| Crystal | Space group | System | Method | Remark | Result |
|---|---|---|---|---|---|
| bromine-doped 2H-MoSe<sub>2</sub> (P63/mmc) at a doping level of 5.0×10²⁰ atoms/cm³ (1.56% Se-site substitution) | - | ordered uncharged dopants in a bulk layered crystal, r2SCAN+rVV10-optimized lattice of the undoped material, spin-orbit effects ignored | r²SCAN on r²SCAN+rVV10 geometries | not checked against measurements | dopant scattering strength for electrons 0.02 eV from the band edge at scattering vector 1.10 Å⁻¹, as rms matrix element times cell volume 46 eV Å³ |
| gas-phase ion-pair formation e⁻ + BCl2(acac) → BCl2⁺ + acac⁻ + e⁻ | - | acac: acetylacetonato | ωB97M-V//ωB97X-D3(BJ) | not checked against measurements | thermodynamic threshold (T = 0 K) 10.32 eV |
| B2 MgAu | Pm-3m | - | LAK | not checked against measurements | ρ₀λ product (constant mean free path approximation) 8.78 ×10⁻¹⁶ Ω m² |
| Al cluster with 6 atoms on θ-TaN(0001), the next N sites being fully occupied by NH | - | most stable structure that is 3D or stands on the surface | GGA-PBEsol | an idealized termination | shortest Al-Al distance in the cluster 2.51 Å; shortest adsorbate–N(surface) distance 1.92 Å; Bader net charge on the supported cluster (positive = electron-deficient) 4.40 e; total Hirshfeld spin moment of the cluster 0.7 μ_B; energy to detach the cluster from the support with its shape held frozen (positive if bound) 9.34 eV |
| reaction Ru(tmm)(CO)3(g) + 11/3 O3(g) → Ru(s) + 4 CO2(g) + 3 CO(g) + 3 H2O(g) | - | tmm: trimethylenemethane | CCSD(T) with measured sublimation enthalpies | - | reaction enthalpy at 298 K -28.83 eV |
| SiF<sub>3</sub>–CH<sub>3</sub> + H<sub>3</sub>O⁺(aq) (Si–C acid hydrolysis, low-k OSG cluster model) | - | extra explicit waters: 4, etchant: 1 M, mechanism: associative | DLPNO-CCSD(T)/CBS//B3LYP-D4 plus ωB97M-V/SMD solvation | this method missed its lab check; probably too high, as the hydronium must stay beside the bond | activation free energy at 25 °C (largest rise from the reactants or any earlier minimum) 183.4 kJ mol⁻¹; log₁₀(k<sub>TST</sub>/s⁻¹) per bond (25 °C, [etchant] = 1 M) -19.3 |
| the reaction CH3CHCH* → CH2CHCH* + H* on Al/Rh-terminated RhAl(110) | - | - | optB88-vdW//rev-vdW-DF2 | the same calculation in rev-vdW-DF2 missed its lab check | E<sub>a</sub> from the adsorbed reactant 1.06 eV |
| AlTi | P4/mmm, No. 123 | random substitution of titanium by aluminum, c = 5.9/100 per lattice site, or 12% relative to Ti sites only, static ions, directional average | PBEsol + Kubo-Greenwood | not checked against measurements | residual resistivity ρ<sub>0</sub> 71.9 μΩ·cm; ρ<sub>res</sub>/c (c = defect concentration) 12 μΩ cm per % of sites |
| single Cl<sub>2</sub> molecule on freestanding graphene with a pore formed by removing one six-carbon ring and substituting O for the 6 edge atoms | - | physically adsorbed | r²SCAN+rVV10 | - | maximum displacement of the membrane atoms 0.03 Å; magnetic moment from the integrated net spin density 0.00 μ_B |
| gaseous RhFCl2 | - | name: dichlorofluororhodium | binary-encounter-Bethe (BEB) theory on Hartree-Fock orbitals with an ωB97M-V threshold | not checked against measurements; Hartree-Fock's electronic state may differ from DFT's | rate coefficient for ionization by electron impact (Maxwell–Boltzmann distribution, k_BT_e = 2 eV) 1.4e-16 m³/s; rate coefficient for ionization by electron impact (Maxwell–Boltzmann distribution, k_BT_e = 3 eV) 1.4e-15 m³/s; rate coefficient for ionization by electron impact (Maxwell–Boltzmann distribution, k_BT_e = 5 eV) 1.1e-14 m³/s; rate coefficient for ionization by electron impact (Maxwell–Boltzmann distribution, k_BT_e = 10 eV) 6.5e-14 m³/s |
| reaction Rh(CH2CHCHCH2)(Cp)* → Rh(cyclo[CCHCHCHCH])(CH2CHCHCH2)* + H* on Rh(211) | - | - | r²SCAN+rVV10//rev-vdW-DF2 | this method puts whole depositions too far uphill; the slab's lower magnetic state isn't used | surface reaction energy ΔE, each adsorbate in its own cell -1.06 eV |
| otherwise clean Si(001)-2×1 with one Ge atom substituted at the nearest equivalent top-layer site that is not bonded to the site | - | reaction PH2* → PH* + H* (decomposition of an adsorbed fragment; the group's H moves to a surface Si atom that is two bonds from its site, and its P atom bonds to a surface Ge atom that is two bonds from its site) at the two atoms of one dimer (Si-PH2 and Si-H), 2.36 nm² surface cell | HSE06-D3(BJ)//r²SCAN+rVV10 | r2SCAN+rVV10 missed its lab check on barriers; a bare dimer is flat rather than buckled in some state; a spin crossing wasn't calculated | reaction barrier 1.03 eV |
| bixbyite In<sub>2</sub>O<sub>3</sub> | Ia-3, No. 206 | Rh<sub>In</sub>, charge 0, on the In site with 6 O at 2.18 Å, atom: In with 6 O at 2.14 to 2.22 Å, 3.3 Å from the defect | r²SCAN | - | ground-state Bader charge of In 1.92 e; defect-induced change in the Bader charge on indium -0.01 e |
| pristine MnO(100) surface | - | 1.35 nm² surface cell | HSE06-D3(BJ)//r²SCAN+rVV10 | - | energy of the slab's highest occupied electronic state, with the vacuum level at zero -4.72 eV; conduction band edge position of the slab vs. vacuum -1.75 eV |
| an O vacancy in amorphous InGaZnO4 of low density (5.53 g/cm³) | - | 168-atom sample no. 7, Fermi level at the conduction band minimum, against ½O2 | HSE06 (relaxed in HSE06) | a learned potential made the glass; not checked against measurements | defect formation energy at the lowest-energy site, q = +2 2.40 eV |
| diamond cubic Si | Fd-3m | Pt on Si's site next to interstitial F, charge 0, spin 1/2, about Cs symmetry, nucleus: Pt with 4 Si at 2.25 to 2.35 Å, part of the defect and with the most spin | DD-PBE0 on HSE06 geometries | sensitive to the k-mesh | Voronoi spin population of the atom 0.187 electrons |
| dicobalt hexacarbonyl tert-butylacetylene adsorbed on amorphous Si3N4 with 4.3 NH2 and 4.3 NH per nm² | - | coverage 0.43 per nm², intact | r²SCAN+rVV10 | not checked against measurements; one small patch, and a learned potential made the glass; the surface is metastable, as it has a lower form | adsorption energy E<sub>ads</sub> (negative = exothermic) -0.88 eV |
| Al<sub>2</sub>Pt | Fm-3m, No. 225 | bound N–vacancy pair, with the vacancy on the Al site,, N coordinated by 4 Al, one Pt displaced from its lattice site onto the Al sublattice, vacancy formation energy included, N from NH<sub>3</sub> releasing H<sub>2</sub>, elemental Al reference | RPBE on rescaled r²SCAN geometries | not checked against measurements | heat of solution without zero-point correction 3.61 eV; solution energy with zero-point vibrational energy (ZPVE) evaluated at the r2SCAN level 3.19 eV |
| wurtzite GaN with La on 8.33% of the cation sites | - | (0001) film at -2% biaxial strain, one quasi-random Ga44La4N48 cell, lowest unconstrained path found for polarization reversal in 48 formula units | r²SCAN+rVV10 | - | V<sub>TS</sub> per cation 23.87 Å^3; c/a ratio at the transition state 1.709; computed band-gap energy (at the transition state) 1.89 eV |
| gas-phase dissociative electron attachment e⁻ + WEtCl5 → WCl5⁻ + C2H5 | - | - | r²SCAN-D4//ωB97X-D3(BJ) | not checked against measurements | thermodynamic threshold (T = 0 K) -2.20 eV |
| AlN(0001), with OH on three in four of the top Al atoms and H2O on the rest | - | - | r²SCAN+rVV10 | the slab has an unscreened polarization field; the surface is metastable, as it has a lower form; a thin slab's edges, which may be those of its other face | E<sub>VBM</sub> − E<sub>vac</sub> -6.90 eV |
| oxygen vacancy near the a-Al<sub>2</sub>O<sub>3</sub>/a-In<sub>3</sub>GaZn<sub>2</sub>O<sub>8</sub> interface | - | 6.6 Å into the amorphous In3GaZn2O8 from interface 2, total charge +2, reaction: H in the O vacancy + H on a nearby anion → the vacancy + H2 | HSE06 + transition-state theory with a kT/h prefactor | one path at one site in one model; not checked against measurements | log10 of the ZPE-corrected forward rate constant in s⁻¹ at 125 °C -4.0; log10 of the ZPE-corrected forward rate constant in s⁻¹ at 400 °C 3.1 |
| gas-phase dissociative electron attachment e⁻ + Ru(iPrCp) → Ru + iPrCp⁻ | - | - | PBE0-D3(BJ)//ωB97X-D3(BJ) | not checked against measurements; an atom's spin-orbit lowering may be too small | thermodynamic threshold (T = 0 K) 1.42 eV |
| Σ33 [1-10](118) symmetrical tilt grain boundary in body-centered cubic tungsten | - | - | RPBE | the same calculation in r2SCAN missed its lab check | σ<sub>GB</sub> (grain boundary energy) 2.296 J m⁻² |